Simulation summary

Formula & Symmetry & System & Method & Remark & Average electron effective mass [m_e] \\
\hline
K2TaNbO6 & P4mm & +0.75% uniaxial strain along [100] & optB88-vdW & - & 0.41 \\
hexagonal Lu2GaScS6 & P-6m2, #187 & - & DFT-LDA & - & 0.33 \\
lead diiodide & - & free-standing 2D crystal & DFT-LDA & - & 0.23 \\
rhombohedral Mg2TiGeO6 & R3, #146 & biaxially strained by -2% in the (0001) plane & DFT (PBE) & doubtful: the differences between the cells may be largely numerical noise or rounding & 1.52 \\
monoclinic In2GeSiO7 & Cm, #8 & - & WC & - & 0.27 \\
Bi2Te2Se & - & sheet, +1.5% biaxial strain in its plane & DFT (PBEsol) & - & 0.08 \\
trigonal ordered W0.75Mo0.25S0.25Se1.75 & P3m1, #156 & biaxially strained by -1% in the (0001) plane & rev-vdW-DF2 & - & 0.48 \\
GaAlBN3 & P3m1 & at 6 GPa & DFT (r2SCAN) & - & 0.40 \\
monoclinic ScGaO3 & Cm, #8 & biaxially strained by -2.4% in the (010) plane & rVV10 & - & 0.41 \\
orthorhombic Ba3ZrTi2O9 & Pmm2, #25 & - & DFT (PBEsol) & - & 0.71 \\
rhombohedral ordered Mg0.5Zn0.5SiO3 & R3, #146 & - & DFT-LDA & - & 0.41 \\
Mg3ZnO4 & P3m1 & -1.5% biaxial strain in the (11-20) plane & PBE+D4 & - & 0.31 \\
tetragonal CaAl2ZrO6 & P4/mmm, #123 & at the lattice parameters of SrAl2ZrO6 & DFT (r2SCAN) & - & 0.66 \\
orthorhombic TeSiO4 & Cmmm, #65 & - & DFT (PBEsol) & doubtful: the gap is so narrow that the bands may be inverted & 0.93 \\
orthorhombic HfSi2O6 & C222, #21 & - & AM05 & - & 0.59 \\
rhombohedral Pb2SnMg2S5 & R3m, #160 & - & DFT (PBEsol) & doubtful: the gap is so narrow that the bands may be inverted & 0.29 \\
rhombohedral LaN3O6 & R3m, #160 & biaxially strained by -2.4% in the (0001) plane & DFT (PBEsol) & doubtful & 3.88 \\
rhombohedral SnHf5N8 & R-3m, #166 & - & DFT (PBEsol) & - & 0.31 \\
matlockite PbFCl & - & - & DFT (r2SCAN) & - & 0.44 \\
trigonal ordered K1.5Na0.5TeO3 & P-3, #147 & biaxially strained by -3.6% in the (0001) plane & r²SCAN+D4 & - & 1.16 \\
Zr3Si3N8 & R-3m & on the lattice of Zr3Ge3N8 & GLLB-SC & - & 0.60 \\
CaO2 & I4/mmm & - & DFT-LDA & - & 1.35 \\
Pb2TiSnO6 & Pmm2 & - & DFT (r2SCAN) & - & 0.65 \\
monoclinic sodium chromium oxide & C2/m, #12 & - & DFT (PBE) & doubtful & 1.23 \\
CdSn2O3 & C2/m & +2.4% uniaxial strain along [010] & DFT (PBEsol) & - & 0.47 \\
hexagonal Ga2AlN3 & P63mc, #186 & - & PW91 & - & 0.22 \\
aluminium nitride & - & - & DFT (PBE) & - & 0.29 \\
monoclinic ordered Sn0.5Si0.5O2 & Pc, #7 & biaxially strained by -1% in the (001) plane & DFT (PBEsol) & - & 0.58 \\
trigonal ordered Mg0.25Cd0.25Zn0.5O & P3m1, #156 & biaxially strained by -1.5% in the (0001) plane & DFT (PBE) & - & 0.15 \\
MgCd3Zn2S6 & P3m1 & - & DFT (PBEsol) & - & 0.15 \\
copper aluminum telluride & - & free-standing 2D crystal, uniaxial strain of +1.5% in the sheet plane, transverse to the shortest primitive vector & optB88-vdW & - & 0.20 \\
orthorhombic ordered Ba0.5Ca0.5SnO3 & Amm2, #38 & at the lattice parameters of BaCaTi2O6 & TPSS & - & 0.26 \\